Calculated properties

At the ωB97M(2)//PBE0-D3(BJ) level, the gas-phase reaction AsH2Br → AsH2 + Br shows a bond dissociation enthalpy at 298 K of 256.0 kJ/mol.
According to r²SCAN+rVV10, Ir adatom on freestanding 1T-PtSe2 (monolayer) with an isolated Pt vacancy (at the saddle point for penetration through the sheet) (remark: the highest hop lies on one face, not in the crossing) has a height above the sheet's mid-plane of 1.61 Å, a Bader charge of Ir of 0.17 e, a Hirshfeld moment of Ir of 0.09 μB, a net spin moment of 1 μB, a shortest Ir-Se distance of 2.28 Å and a deformation energy of the sheet of 2.38 eV.
According to rev-vdW-DF2, the reaction Ta(CH3O)(NH3)* → Ta(NH3)* + CH3O* on N-terminated ε-TaN(10-11) (remark: this method missed its lab check) has an activation barrier from the adsorbed reactant of 1.09 eV.
According to r²SCAN with HSE06 band edges, the Cl_O defect in wurtzite BeO (Δμi = 0 for all elements, relative to the elemental phases) (remark: not converged with the cell's size; not checked against measurements) has a formation energy with Fermi level in mid gap of 6.28 eV and a most stable charge with Fermi level in mid gap of 1 e.
At the LDA on r²SCAN+rVV10 geometries level, Mn on the Ti site at the 180° ferroelectric domain wall on the (100) plane in tetragonal BaTiO3 (biaxially clamped to SrTiO3 along a and b, defect charge state 0, located at (0.5, 0.5, 0.5) of the paraelectric parent cell, periodic wall area 65 Å² per defect, wall moved without bending) (remark: not checked against measurements; may not be converged with the cell's length) shows a barrier for the wall to step through the defect (easier direction) of 0.376 eV, a barrier for the wall to step through the defect (harder direction) of 0.376 eV, a highest overall climb for the wall to pass the defect (easier direction) of 0.376 eV, a highest overall climb for the wall to pass the defect (harder direction) of 0.376 eV and a barrier for the same area of wall without the defect of 0.350 eV.
At the r²SCAN+rVV10//rev-vdW-DF2 level, CH3C(O)CHO/Cu(111) (remark: the same calculation in rev-vdW-DF2 missed its lab check) shows an adsorption energy (negative if bound) of -1.67 eV and a formation energy (against CH4(g), H2O(g) and H2(g)) of 3.93 eV.
At the rev-vdW-DF2 level, the reaction AlF3* → AlF2* + F* on Al/Ni-terminated NiAl(110) (remark: this method puts whole depositions too far uphill) shows a reaction energy (each species adsorbed separately) of 0.70 eV.
At the RPBE on r²SCAN geometries level, a recoil event initiated on the silicon sublattice of Si3N4 (structure: β-Si3N4, coordination: 4 N, cell: 182 atoms, temperature: 0 K, knock-on direction: approx. 3° off one of its bond axes heading away from that neighbor, angle from direction to a bonded neighbor: 68°, angle to c axis: 87°, impact parameter: 1.4 Å to N 4.8 Å ahead, recoil energy: 39.1 eV, one trajectory) (remark: not checked against measurements) shows an energy stored in the relaxed damage of 16.84 eV.
At the r²SCAN+rVV10//rev-vdW-DF2 level, conversion of the ring species cyclo[CCHCHCHCH]* to cyclo[CCCHCHCH]* with release of H* onto Rh(211) (remark: the same calculation in rev-vdW-DF2 missed its lab check; the slab's lower magnetic state isn't used) shows an activation barrier from the adsorbed reactant of 0.91 eV.
At the ωB97M-V//ωB97X-D3(BJ) level, the gas-phase dissociative electron attachment e⁻ + (SiMe2OMe)2O → CH3Si(O)(CH3)OSi(CH3)2OCH3⁻ + CH3 (parent molecule: 1,3-dimethoxytetramethyldisiloxane) (remark: not checked against measurements) shows a thermochemical threshold energy at 0 K of 0.61 eV.
At the DD-RSH-CAM level, interstitial Fe in zinc-blende BP [F-43m] shows a distance from the Fe atom to its nearest neighbour, B (charge +2) of 2.06 Å, a distance from the Fe atom to its nearest neighbour, B (charge +1) of 2.03 Å and a distance from the Fe atom to its nearest neighbour, B (charge 0) of 2.02 Å.
At the r²SCAN+rVV10 level, wurtzite-type Al0.67Sc0.33N with gallium substituted on 16.7% of the cation sites ((0001) film, equibiaxial strain -3%, one SQS realization (Al24Sc16Ga8N48), single polarization domain) (remark: not checked against measurements) shows an elastic constant C11 of 332 GPa, an elastic constant C12 of 170 GPa, an elastic constant C13 of 139 GPa, an elastic constant C33 of 300 GPa and an elastic constant C44 of 74 GPa.
According to HSE06 on r²SCAN geometries, an O atom (bonded to 4 In; 3.62 Å from the defect) at an O vacancy (charge +2; the missing O was bonded to 2 In, 1 Ga and 1 Zn; nearest metals Zn at 2.0 Å, Ga at 2.4 Å, In at 2.4 Å, In at 2.4 Å and Zn at 3.2 Å) in a-In–Ga–Zn–O with cation ratio In:Ga:Zn = 2:1:2 (remark: such values missed their lab check; a learned potential made the glass; includes a lasting rearrangement of the glass) has a quadrupole coupling C_Q of ¹⁷O of -0.73 MHz.
At the PBEsol + non-self-consistent spin-orbit coupling on rescaled r²SCAN geometries level, a substrate-free layer, 0.68 nm thick, parallel to the (110) plane of tetragonal tungsten silicide WSi2 [I4/mmm, #139] (3 layers of atoms, upper face decorated with ordered oxygen adatoms (5.6 nm⁻²), J ∥ [1-1-1], T = 300 K) (remark: not checked against measurements) shows a ballistic conductance per width of 5.52 G₀/nm, a ballistic conductance per cross-sectional area of 0.628 ×10¹⁵ S/m², a ratio to the bulk's ballistic conductance per area of 3.84, a ratio to the bulk's conductivity (at the same constant relaxation time) of 1.77 and a ratio to the clean film's ballistic conductance (along the same crystal direction) of 0.813.
At the scalar-relativistic r²SCAN level, an isolated pair of neutral Ne and Nb atoms (lowest electronic state found, relative to the separate atoms) (remark: not checked against measurements) shows an interaction energy (0.2 Å apart) of 7807.9 eV, an interaction energy (0.25 Å apart) of 4873.1 eV, an interaction energy (0.3 Å apart) of 3179.1 eV, an interaction energy (0.35 Å apart) of 2166.4 eV, an interaction energy (0.4 Å apart) of 1537.8 eV and an interaction energy (0.45 Å apart) of 1128.3 eV.
According to r²SCAN+rVV10, single W atom on bicrystalline freestanding monolayer h-BN, 21.8° tilt boundary, 5-7 ring structure with N-N bonds (where the adatom comes to rest after approaching the upper face) (remark: this method missed its lab check) has a height above the sheet's mid-plane of 2.65 Å.